First-principles data

In2BN3 (P3m1)
functional: r2SCAN
theoretical smallest direct gap: 0.512 eV

triclinic C54H58Sn2 (P-1)
functional: PBE0
theoretical smallest direct gap: 1.617 eV

trigonal SrPb2Te3 (P-3m1)
functional: HSE06
theoretical smallest direct gap: 1.733 eV
shear modulus (Hill average): 23.57 GPa
Young's modulus (Hill average): 58.95 GPa
elastic constant C11: 68.83 GPa
elastic constant C12: 18.76 GPa
elastic constant C13: 29.93 GPa

SrZrTi2O7 (C2)
functional: optB86b-vdW
theoretical smallest direct gap: 3.968 eV

Sr3Bi2S4Te2 (R-3m)
functional: optB88-vdW
theoretical smallest direct gap: 1.027 eV

SiTe (Cmc21), started as Cmc21
functional: M06
theoretical smallest direct gap: 1.672 eV

orthorhombic RuGa2 (Fddd)
functional: MS1
theoretical smallest direct gap: 1.161 eV

SrCa2Te3 (P-3m1)
functional: MN15-L
theoretical smallest direct gap: 2.764 eV